Calculated properties

Calculations on Ge2 In3 Ni1 Y3 in P-62m, hexagonal with r²SCAN yield a modulus of rigidity (G) of 46.1 GPa, an E-modulus of 116 GPa, a transverse contraction ratio of 0.26, a ρ of 6.96 g/cm^3, an incompressibility K of 81.3 GPa and a universal elastic anisotropy index of 0.45.